## amorphous Si3N4 functionalized with NH2 (4.3/nm²) and NH (4.3/nm²), etch step (*N)2(*NH)Si(NH2) + HF(g) + HF(g) → (*N)2SiF(NH2)···*NH2 + HF(g) (HF adding across the Si-N back bond (to *NH), with a second HF as the proton's relay), at the Si that starts bonded to N at 1.71, N at 1.71, N at 1.81 and N at 1.85 Å, 1.16 nm² cell
RPBE//r2SCAN+rVV10 results
remark: r2SCAN+rVV10 missed its lab check on barriers; a higher saddle may lie on the way; its edge-sharing tetrahedra may be unusually reactive; one patch of a glass that a learned potential made; one site of one small amorphous model; other bonds change too; the saddle covers only a later part of the step; the surface is metastable, as it has a lower form
transition-state energy (relative to the separated reactants): 0.02 eV

## hydrogenated a-SiC containing 42 atom % H (Si40C44H60 supercell), reaction Si-H + HBr → Si-Br + H2 of one molecule with one Si-H bond, at one 1.48 Å bond picked as typical, with the attacked Si bonded to 1 H, 1 C and 2 Si, and the leaving H to 1 Si
rev-vdW-DF2 on r2SCAN+rVV10 geometries results
remark: barely checked against measurements; the glass is a bond-switching model; probably about 0.2 eV too low, to judge by coupled cluster on molecules; the highest of 2 saddles; includes a lasting rearrangement of the glass; a higher saddle may lie on the way
transition-state energy (relative to the free gas and the empty glass): 1.60 eV

## amorphous HfSiO4, reaction Hf-O + H2S → Hf-SH + H-O of one molecule with one Hf-O bond, at one 2.06 Å bond picked as typical, with the attacked Hf bonded to 6 O, and the leaving O to 3 Hf at angles of 111° and 115° to the bond
PBE0-D3(BJ) on r2SCAN+rVV10 geometries results
remark: barely checked against measurements; a learned potential made the glass; other bonds change too; probably about 0.2 eV too low, to judge by coupled cluster on molecules; the search is unsure in glasses with a metal; the attacked bond doesn't fully break
transition-state energy (relative to the free gas and the empty glass): 1.42 eV
activation barrier (from the molecule's lowest state beside the bond): 0.70 eV

## a-InGaZnO4, reaction Zn-O + CH3OH → Zn-OCH3 + H-O of one molecule with one Zn-O bond, at one 1.99 Å bond picked as typical, with the attacked Zn bonded to 5 O, and the leaving O to 3 Zn and 1 Ga at angles of 101°, 105° and 132° to the bond
r2SCAN on r2SCAN+rVV10 geometries results
remark: barely checked against measurements; a learned potential made the glass; other bonds change too; probably about 0.2 eV too low, to judge by coupled cluster on molecules; the search is unsure in glasses with a metal; a higher saddle may lie on the way
transition-state energy (relative to the free gas and the empty glass): 4.20 eV
activation barrier (from the molecule's lowest state beside the bond): 0.32 eV

## amorphous HfAl2O5, reaction Hf-O + NH3 → Hf-NH2 + H-O of one molecule with one Hf-O bond, at one 2.12 Å bond picked as typical, with the attacked Hf bonded to 6 O, and the leaving O to 2 Al and 1 Hf at angles of 117° and 132° to the bond
PBE0-D3(BJ) on r2SCAN+rVV10 geometries results
remark: barely checked against measurements; a learned potential made the glass; other bonds change too; probably about 0.2 eV too low, to judge by coupled cluster on molecules; the search is unsure in glasses with a metal; the attacked bond doesn't fully break
transition-state energy (relative to the free gas and the empty glass): 2.29 eV

## amorphous SrTiO3, reaction Sr-O + NH3 → Sr-NH2 + H-O of one molecule with one Sr-O bond, at one 2.79 Å bond picked as typical, with the attacked Sr bonded to 8 O, and the leaving O to 3 Ti and 2 Sr at angles of 75°, 83°, 88° and 161° to the bond
r2SCAN on r2SCAN+rVV10 geometries results
remark: barely checked against measurements; a learned potential made the glass; other bonds change too; probably about 0.2 eV too low, to judge by coupled cluster on molecules; the search is unsure in glasses with a metal; the attacked bond doesn't fully break
transition-state energy (relative to the free gas and the empty glass): 1.96 eV
activation barrier (from the molecule's lowest state beside the bond): 0.57 eV

## a-Hf2Si2O5N2, reaction Si-O + HCl → Si-Cl + H-O of one molecule with one Si-O bond, at one 1.61 Å bond picked for a low transition state, with the attacked Si bonded to 3 O and 1 N, and the leaving O to 2 Si at an angle of 176° to the bond
rev-vdW-DF2 on r2SCAN+rVV10 geometries results
remark: barely checked against measurements; a learned potential made the glass; probably about 0.2 eV too low, to judge by coupled cluster on molecules; the search is unsure in glasses with a metal; the attacked bond doesn't fully break; a higher saddle may lie on the way
transition-state energy (relative to the free gas and the empty glass): 0.97 eV

## amorphous SiOCN with 11% H (modelled as Si40O40N18C10H14), reaction Si-O + H2S → Si-SH + H-O of one molecule with one Si-O bond, mean over 3 typical bonds
r2SCAN+rVV10 results
remark: barely checked against measurements; the glass is a bond-switching model; probably about 0.2 eV too low, to judge by coupled cluster on molecules; at some sites the attacked bond doesn't fully break
transition-state energy (relative to the free gas and the empty glass): 2.52 eV
activation barrier (from the molecule's lowest state beside the bond): 2.51 eV

## bare HfO2(-111) slab of the monoclinic polymorph, reaction CCTBA → CO* + C11H10Co2O5* (dissociative adsorption), 1.31 nm² cell
HSE06-D3(BJ)//r2SCAN+rVV10 results
remark: r2SCAN+rVV10 missed its lab check on barriers; a higher saddle may lie on the way; a lower path may exist
transition-state energy (relative to the separated reactants): 0.76 eV

## borophosphosilicate glass with three B and two P to 14 Si (modelled as Si28B6P4O75), reaction B-O + H2S → B-SH + H-O of one molecule with one B-O bond, at one 1.36 Å bond picked as typical, with the attacked B bonded to 3 O, and the leaving O to 1 B and 1 Si at an angle of 137° to the bond
PBE0-D3(BJ) on r2SCAN+rVV10 geometries results
remark: barely checked against measurements; the glass is a bond-switching model; probably about 0.2 eV too low, to judge by coupled cluster on molecules; the attacked bond doesn't fully break
transition-state energy (relative to the free gas and the empty glass): 1.84 eV
activation barrier (from the molecule's lowest state beside the bond): 1.79 eV

## amorphous La2Si2O7, reaction Si-O + HF → Si-F + H-O of one molecule with one Si-O bond, at one 1.64 Å bond picked for a low product, with the attacked Si bonded to 4 O, and the leaving O to 1 Si and 2 La at angles of 96° and 108° to the bond
r2SCAN+rVV10 results
remark: barely checked against measurements; a learned potential made the glass; other bonds change too; probably about 0.2 eV too low, to judge by coupled cluster on molecules; the search is unsure in glasses with a metal; the highest of 2 saddles; a higher saddle may lie on the way
transition-state energy (relative to the free gas and the empty glass): 0.21 eV

## (101) surface of α-cristobalite SiO2 with 4.9 Q³ silanols per nm², reaction O-SiH(NMe2)2* + OH → O-SiH(NMe2)(OH)* + NMe2 (ligand's substitution by a radical; following O-H* + SiH(NMe2)3 → O-SiH(NMe2)2* + HNMe2; the grafted Si is bonded to one O of the surface), 1.63 nm² cell
HSE06-D3(BJ)//r2SCAN+rVV10 with a CCSD(T) cluster correction results
remark: not checked against measurements; a higher saddle may lie on the way
transition-state energy (relative to the separated reactants): -1.56 eV
reverse barrier (from the adsorbed products): 0.56 eV
overall barrier (largest rise from any state to a later one, desorption included): 0.72 eV